DFT results

Formula	Symmetry	System	Method	Remark	Surface energy [J/m2]
(112) Rb3KB4F16 surface	P-4m2	-	r2SCAN meta-GGA	-	0.2
TiH (titanium monohydride)	Fm-3m	(100) surface	r2SCAN meta-GGA	-	1.6
MgBe2H6	C2/c	(11-1) surface	r2SCAN meta-GGA	-	0.3
barium yttrium telluride (BaY2Te4)	Pnma	(001) surface	r2SCAN meta-GGA	-	0.5
francium potassium arsenide (FrK2As)	Fm-3m	(100) surface	r2SCAN meta-GGA	may be polar	0.4
(20-1) monoclinic niobium ditelluride surface	C2/m	-	r2SCAN+rVV10	-	0.2
(110) Th2LaSb3Te surface	Cc	-	r2SCAN+rVV10	-	1.0
(11-1) TiHfLa3LiO9 surface	P1	-	r2SCAN meta-GGA	-	1.3